spinel CdAl2S4: theory against experiment

Density. Calculations give 3.59 g/cm³ with HSE06, 3.58 g/cm³ with r2SCAN, 3.631 g/cm³ with PBEsol, 3.68 g/cm³ with HSEsol, 3.511 g/cm³ with PBE, 3.709 g/cm³ with LDA, 3.62 g/cm³ with r²SCAN+rVV10 and 3.6 g/cm³ with r²SCANh. In the lab it is 3.65 g/cm³ (spinel, phase made at high pressure).

Lattice constant a. Calculations give 10.25 Å with PBEsol, 10.17 Å with LDA, 10.3 Å with r2SCAN and 10.37 Å with PBE. In the lab it is 10.24 Å (spinel, phase made at high pressure).